First-principles data

Q: What does scalar-relativistic Hartree-Fock give for the hydrogen–rhenium neutral-atom pair in isolation (lowest-lying state found, measured from the free-atom dissociation limit) (remark: not checked against measurements; lacks spin-orbit coupling, which matters here)?
A: The interatomic potential energy U(r) at r = 1 Å is 9.222 eV, the interatomic potential energy U(r) at r = 1.1 Å is 5.126 eV, the interatomic potential energy U(r) at r = 1.2 Å is 2.536 eV, the interatomic potential energy U(r) at r = 1.3 Å is 0.925 eV and the interatomic potential energy U(r) at r = 1.4 Å is -0.042 eV.

Task: estimate the scalar-relativistic MP2 result for an isolated pair of neutral N and Te atoms (lowest electronic state found, relative to the separate atoms) (remark: not checked against measurements).
Answer: interatomic potential energy U(r) at r = 1.6 Å -1.459 eV and interatomic potential energy U(r) at r = 1.8 Å -2.796 eV

Q: What does scalar-relativistic r²SCAN give for the lithium–copper neutral-atom pair in isolation (lowest-lying state found, measured from the free-atom dissociation limit) (remark: not checked against measurements)?
A: The interatomic potential energy U(r) at r = 0.7 Å is 63.87 eV, the interatomic potential energy U(r) at r = 0.8 Å is 37.53 eV, the interatomic potential energy U(r) at r = 0.9 Å is 22.40 eV, the interatomic potential energy U(r) at r = 1 Å is 13.62 eV, the interatomic potential energy U(r) at r = 1.1 Å is 8.372 eV and the interatomic potential energy U(r) at r = 1.2 Å is 5.080 eV.

Task: estimate the scalar-relativistic Hartree-Fock result for the vanadium–iron neutral-atom pair in isolation (lowest-lying state found, measured from the free-atom dissociation limit) (remark: not checked against measurements).
Answer: interatomic potential energy U(r) at r = 0.2 Å 11061.6 eV, interatomic potential energy U(r) at r = 0.25 Å 6743.3 eV, interatomic potential energy U(r) at r = 0.3 Å 4311.7 eV, interatomic potential energy U(r) at r = 0.35 Å 2900.0 eV, interatomic potential energy U(r) at r = 0.4 Å 2046.9 eV and interatomic potential energy U(r) at r = 0.45 Å 1494.0 eV

Task: estimate the scalar-relativistic ωB97M-V result for the fluorine–potassium neutral-atom pair in isolation (lowest-lying state found, measured from the free-atom dissociation limit) (remark: not checked against measurements).
Answer: interatomic potential energy U(r) at r = 1.5 Å 0.397 eV, interatomic potential energy U(r) at r = 1.6 Å -1.720 eV and interatomic potential energy U(r) at r = 1.8 Å -4.082 eV

Q: What does scalar-relativistic CCSD(T) give for the zinc–cadmium neutral-atom pair in isolation (lowest-lying state found, measured from the free-atom dissociation limit) (remark: not checked against measurements)?
A: The interatomic potential energy U(r) at r = 0.9 Å is 259.1 eV, the interatomic potential energy U(r) at r = 1 Å is 167.0 eV, the interatomic potential energy U(r) at r = 1.1 Å is 106.9 eV, the interatomic potential energy U(r) at r = 1.2 Å is 68.05 eV, the interatomic potential energy U(r) at r = 1.3 Å is 43.96 eV and the interatomic potential energy U(r) at r = 1.4 Å is 28.82 eV.

Task: estimate the scalar-relativistic MP2 result for the magnesium–bismuth neutral-atom pair in isolation (lowest-lying state found, measured from the free-atom dissociation limit) (remark: not checked against measurements).
Answer: interatomic potential energy U(r) at r = 0.7 Å 515.9 eV, interatomic potential energy U(r) at r = 0.8 Å 326.3 eV and interatomic potential energy U(r) at r = 0.9 Å 206.8 eV

Task: estimate the scalar-relativistic r²SCAN result for the vanadium–iridium neutral-atom pair in isolation (lowest-lying state found, measured from the free-atom dissociation limit) (remark: not checked against measurements).
Answer: interatomic potential energy U(r) at r = 0.3 Å 9852.8 eV, interatomic potential energy U(r) at r = 0.35 Å 6574.3 eV, interatomic potential energy U(r) at r = 0.4 Å 4482.0 eV, interatomic potential energy U(r) at r = 0.45 Å 3136.7 eV, interatomic potential energy U(r) at r = 0.5 Å 2256.3 eV and interatomic potential energy U(r) at r = 0.6 Å 1236.3 eV

Q: What does scalar-relativistic PBE0 give for an isolated pair of neutral N and Kr atoms (lowest electronic state found, relative to the separate atoms) (remark: not checked against measurements)?
A: The interatomic potential energy U(r) at r = 0.125 Å is 11776.3 eV, the interatomic potential energy U(r) at r = 0.15 Å is 8480.4 eV, the interatomic potential energy U(r) at r = 0.2 Å is 4894.3 eV, the interatomic potential energy U(r) at r = 0.25 Å is 3156.7 eV, the interatomic potential energy U(r) at r = 0.3 Å is 2130.5 eV and the interatomic potential energy U(r) at r = 0.35 Å is 1460.0 eV.

Task: estimate the scalar-relativistic CCSD(T) result for the iridium–mercury neutral-atom pair in isolation (lowest-lying state found, measured from the free-atom dissociation limit) (remark: not checked against measurements).
Answer: interatomic potential energy U(r) at r = 0.45 Å 8070.5 eV, interatomic potential energy U(r) at r = 1 Å 351.4 eV and interatomic potential energy U(r) at r = 1.1 Å 223.5 eV

Task: estimate the scalar-relativistic r²SCAN result for the silver–cadmium neutral-atom pair in isolation (lowest-lying state found, measured from the free-atom dissociation limit) (remark: not checked against measurements).
Answer: interatomic potential energy U(r) at r = 0.8 Å 623.4 eV, interatomic potential energy U(r) at r = 0.9 Å 390.5 eV, interatomic potential energy U(r) at r = 1 Å 252.7 eV, interatomic potential energy U(r) at r = 1.1 Å 165.2 eV, interatomic potential energy U(r) at r = 1.2 Å 109.7 eV and interatomic potential energy U(r) at r = 1.3 Å 72.39 eV

Q: What does scalar-relativistic PBE0 give for an isolated pair of neutral Ne and Cu atoms (lowest electronic state found, relative to the separate atoms) (remark: not checked against measurements)?
A: The interatomic potential energy U(r) at r = 0.15 Å is 9818.8 eV, the interatomic potential energy U(r) at r = 0.2 Å is 5584.4 eV, the interatomic potential energy U(r) at r = 0.25 Å is 3525.3 eV, the interatomic potential energy U(r) at r = 0.3 Å is 2370.0 eV, the interatomic potential energy U(r) at r = 0.35 Å is 1591.2 eV and the interatomic potential energy U(r) at r = 0.4 Å is 1092.8 eV.

Task: estimate the scalar-relativistic Hartree-Fock result for the potassium–iodine neutral-atom pair in isolation (lowest-lying state found, measured from the free-atom dissociation limit) (remark: not checked against measurements).
Answer: interatomic potential energy U(r) at r = 1.2 Å 94.55 eV, interatomic potential energy U(r) at r = 1.3 Å 66.88 eV, interatomic potential energy U(r) at r = 1.4 Å 47.53 eV, interatomic potential energy U(r) at r = 1.5 Å 34.41 eV, interatomic potential energy U(r) at r = 1.6 Å 25.25 eV and interatomic potential energy U(r) at r = 1.8 Å 13.35 eV

Task: estimate the scalar-relativistic LDA result for an isolated pair of neutral Si and Co atoms (lowest electronic state found, relative to the separate atoms) (remark: not checked against measurements).
Answer: interatomic potential energy U(r) at r = 0.2 Å 7223.3 eV, interatomic potential energy U(r) at r = 0.25 Å 4598.8 eV, interatomic potential energy U(r) at r = 0.3 Å 3001.8 eV, interatomic potential energy U(r) at r = 0.35 Å 2026.9 eV, interatomic potential energy U(r) at r = 0.4 Å 1415.3 eV and interatomic potential energy U(r) at r = 0.45 Å 1014.2 eV

Q: What does scalar-relativistic CCSD(T) give for the magnesium–platinum neutral-atom pair in isolation (lowest-lying state found, measured from the free-atom dissociation limit) (remark: not checked against measurements; lacks spin-orbit coupling, which matters here; less sure, as one determinant describes the pair poorly)?
A: The interatomic potential energy U(r) at r = 1.4 Å is 17.72 eV and the interatomic potential energy U(r) at r = 2.2 Å is -1.973 eV.

Task: estimate the scalar-relativistic ωB97M-V result for the germanium–cadmium neutral-atom pair in isolation (lowest-lying state found, measured from the free-atom dissociation limit) (remark: not checked against measurements).
Answer: interatomic potential energy U(r) at r = 1.4 Å 28.61 eV, interatomic potential energy U(r) at r = 1.5 Å 18.58 eV, interatomic potential energy U(r) at r = 1.6 Å 12.03 eV, interatomic potential energy U(r) at r = 1.8 Å 4.811 eV, interatomic potential energy U(r) at r = 2 Å 1.573 eV and interatomic potential energy U(r) at r = 2.2 Å 0.154 eV

Task: estimate the scalar-relativistic ωB97M-V result for the oxygen–rubidium neutral-atom pair in isolation (lowest-lying state found, measured from the free-atom dissociation limit) (remark: not checked against measurements).
Answer: interatomic potential energy U(r) at r = 0.45 Å 849.0 eV, interatomic potential energy U(r) at r = 0.5 Å 631.4 eV, interatomic potential energy U(r) at r = 0.6 Å 369.0 eV, interatomic potential energy U(r) at r = 0.7 Å 219.6 eV, interatomic potential energy U(r) at r = 0.8 Å 128.8 eV and interatomic potential energy U(r) at r = 0.9 Å 75.12 eV

Task: estimate the scalar-relativistic PBE0 result for the neon–calcium neutral-atom pair in isolation (lowest-lying state found, measured from the free-atom dissociation limit) (remark: not checked against measurements).
Answer: interatomic potential energy U(r) at r = 0.125 Å 10090.3 eV, interatomic potential energy U(r) at r = 0.15 Å 7393.3 eV, interatomic potential energy U(r) at r = 0.2 Å 4291.5 eV, interatomic potential energy U(r) at r = 0.25 Å 2687.2 eV, interatomic potential energy U(r) at r = 0.3 Å 1798.1 eV and interatomic potential energy U(r) at r = 0.35 Å 1275.2 eV

Q: What does scalar-relativistic Hartree-Fock give for an isolated pair of neutral Rh and Ba atoms (lowest electronic state found, relative to the separate atoms) (remark: not checked against measurements)?
A: The interatomic potential energy U(r) at r = 1.4 Å is 42.37 eV, the interatomic potential energy U(r) at r = 1.5 Å is 26.34 eV, the interatomic potential energy U(r) at r = 1.6 Å is 16.17 eV, the interatomic potential energy U(r) at r = 1.8 Å is 5.886 eV, the interatomic potential energy U(r) at r = 2 Å is 2.269 eV and the interatomic potential energy U(r) at r = 2.2 Å is 1.229 eV.

Task: estimate the scalar-relativistic MP2 result for the sodium–niobium neutral-atom pair in isolation (lowest-lying state found, measured from the free-atom dissociation limit) (remark: not checked against measurements).
Answer: interatomic potential energy U(r) at r = 0.25 Å 5300.5 eV, interatomic potential energy U(r) at r = 0.3 Å 3451.8 eV, interatomic potential energy U(r) at r = 0.35 Å 2358.1 eV, interatomic potential energy U(r) at r = 0.4 Å 1682.2 eV, interatomic potential energy U(r) at r = 0.45 Å 1239.2 eV and interatomic potential energy U(r) at r = 0.5 Å 923.6 eV

Task: estimate the scalar-relativistic PBE0 result for the selenium–platinum neutral-atom pair in isolation (lowest-lying state found, measured from the free-atom dissociation limit) (remark: not checked against measurements).
Answer: interatomic potential energy U(r) at r = 0.8 Å 553.4 eV, interatomic potential energy U(r) at r = 0.9 Å 340.8 eV and interatomic potential energy U(r) at r = 1 Å 211.6 eV

Task: estimate the scalar-relativistic Hartree-Fock result for the carbon–xenon neutral-atom pair in isolation (lowest-lying state found, measured from the free-atom dissociation limit) (remark: not checked against measurements).
Answer: interatomic potential energy U(r) at r = 0.15 Å 10585.1 eV, interatomic potential energy U(r) at r = 0.2 Å 6139.0 eV, interatomic potential energy U(r) at r = 0.25 Å 3810.8 eV, interatomic potential energy U(r) at r = 0.3 Å 2516.4 eV, interatomic potential energy U(r) at r = 0.35 Å 1759.0 eV and interatomic potential energy U(r) at r = 0.4 Å 1280.3 eV

Task: estimate the scalar-relativistic LDA result for the lithium–zinc neutral-atom pair in isolation (lowest-lying state found, measured from the free-atom dissociation limit) (remark: not checked against measurements).
Answer: interatomic potential energy U(r) at r = 0.3 Å 749.5 eV, interatomic potential energy U(r) at r = 0.35 Å 512.0 eV, interatomic potential energy U(r) at r = 0.4 Å 365.4 eV, interatomic potential energy U(r) at r = 0.45 Å 269.7 eV, interatomic potential energy U(r) at r = 0.5 Å 203.4 eV and interatomic potential energy U(r) at r = 0.6 Å 118.9 eV

Task: estimate the scalar-relativistic LDA result for the beryllium–neon neutral-atom pair in isolation (lowest-lying state found, measured from the free-atom dissociation limit) (remark: not checked against measurements).
Answer: interatomic potential energy U(r) at r = 1.2 Å 3.299 eV, interatomic potential energy U(r) at r = 1.3 Å 2.246 eV, interatomic potential energy U(r) at r = 1.4 Å 1.628 eV, interatomic potential energy U(r) at r = 1.5 Å 1.240 eV, interatomic potential energy U(r) at r = 1.6 Å 0.972 eV and interatomic potential energy U(r) at r = 1.8 Å 0.606 eV

Task: estimate the scalar-relativistic CCSD(T) result for an isolated pair of neutral Rh and Ag atoms (lowest electronic state found, relative to the separate atoms) (remark: not checked against measurements).
Answer: interatomic potential energy U(r) at r = 0.4 Å 5739.0 eV, interatomic potential energy U(r) at r = 0.5 Å 3032.4 eV, interatomic potential energy U(r) at r = 0.6 Å 1731.6 eV, interatomic potential energy U(r) at r = 0.7 Å 995.1 eV, interatomic potential energy U(r) at r = 0.8 Å 574.6 eV and interatomic potential energy U(r) at r = 0.9 Å 344.8 eV

Q: What does scalar-relativistic Hartree-Fock give for the beryllium–argon neutral-atom pair in isolation (lowest-lying state found, measured from the free-atom dissociation limit) (remark: not checked against measurements)?
A: The interatomic potential energy U(r) at r = 0.7 Å is 100.0 eV, the interatomic potential energy U(r) at r = 0.8 Å is 68.49 eV, the interatomic potential energy U(r) at r = 0.9 Å is 46.11 eV, the interatomic potential energy U(r) at r = 1 Å is 30.64 eV, the interatomic potential energy U(r) at r = 1.1 Å is 20.35 eV and the interatomic potential energy U(r) at r = 1.2 Å is 13.65 eV.

Q: What does scalar-relativistic PBE0 give for the gallium–antimony neutral-atom pair in isolation (lowest-lying state found, measured from the free-atom dissociation limit) (remark: not checked against measurements)?
A: The interatomic potential energy U(r) at r = 1.3 Å is 43.08 eV, the interatomic potential energy U(r) at r = 1.4 Å is 27.72 eV, the interatomic potential energy U(r) at r = 1.5 Å is 17.70 eV, the interatomic potential energy U(r) at r = 1.6 Å is 11.07 eV, the interatomic potential energy U(r) at r = 1.8 Å is 3.706 eV and the interatomic potential energy U(r) at r = 2 Å is 0.577 eV.

Task: estimate the scalar-relativistic Hartree-Fock result for the potassium–lanthanum neutral-atom pair in isolation (lowest-lying state found, measured from the free-atom dissociation limit) (remark: not checked against measurements).
Answer: interatomic potential energy U(r) at r = 2 Å 8.620 eV, interatomic potential energy U(r) at r = 2.2 Å 4.874 eV, interatomic potential energy U(r) at r = 2.4 Å 2.849 eV, interatomic potential energy U(r) at r = 2.6 Å 1.720 eV, interatomic potential energy U(r) at r = 2.8 Å 1.058 eV and interatomic potential energy U(r) at r = 3 Å 0.645 eV

Q: What does scalar-relativistic LDA give for the cobalt–lanthanum neutral-atom pair in isolation (lowest-lying state found, measured from the free-atom dissociation limit) (remark: not checked against measurements)?
A: The interatomic potential energy U(r) at r = 0.7 Å is 669.9 eV, the interatomic potential energy U(r) at r = 0.8 Å is 389.6 eV, the interatomic potential energy U(r) at r = 0.9 Å is 223.7 eV, the interatomic potential energy U(r) at r = 1 Å is 127.9 eV, the interatomic potential energy U(r) at r = 1.1 Å is 72.84 eV and the interatomic potential energy U(r) at r = 1.2 Å is 40.53 eV.

Task: estimate the scalar-relativistic LDA result for the vanadium–selenium neutral-atom pair in isolation (lowest-lying state found, measured from the free-atom dissociation limit) (remark: not checked against measurements).
Answer: interatomic potential energy U(r) at r = 1.2 Å 41.40 eV, interatomic potential energy U(r) at r = 1.3 Å 25.25 eV, interatomic potential energy U(r) at r = 1.4 Å 14.16 eV, interatomic potential energy U(r) at r = 1.5 Å 6.805 eV, interatomic potential energy U(r) at r = 1.6 Å 1.936 eV and interatomic potential energy U(r) at r = 1.8 Å -3.232 eV

Q: What does scalar-relativistic LDA give for the cesium–lanthanum neutral-atom pair in isolation (lowest-lying state found, measured from the free-atom dissociation limit) (remark: not checked against measurements)?
A: The interatomic potential energy U(r) at r = 2.4 Å is 1.532 eV, the interatomic potential energy U(r) at r = 2.6 Å is 0.148 eV, the interatomic potential energy U(r) at r = 2.8 Å is -0.457 eV, the interatomic potential energy U(r) at r = 3 Å is -0.707 eV and the interatomic potential energy U(r) at r = 3.25 Å is -0.836 eV.

Task: estimate the scalar-relativistic MP2 result for the helium–titanium neutral-atom pair in isolation (lowest-lying state found, measured from the free-atom dissociation limit) (remark: not checked against measurements).
Answer: interatomic potential energy U(r) at r = 1.2 Å 5.994 eV, interatomic potential energy U(r) at r = 1.3 Å 3.984 eV, interatomic potential energy U(r) at r = 1.4 Å 2.726 eV, interatomic potential energy U(r) at r = 1.5 Å 1.951 eV, interatomic potential energy U(r) at r = 1.6 Å 1.464 eV and interatomic potential energy U(r) at r = 1.8 Å 0.988 eV